At the PBEsol+DMFT level, the point defect Er(La) in rhombohedral perovskite LaCuO3 (1 of 8 replaced) shows a maximum dynamically screened moment of a d shell in the paramagnetic state of 0.111 μB and a largest instantaneous d-electron local moment of 0.941 μB.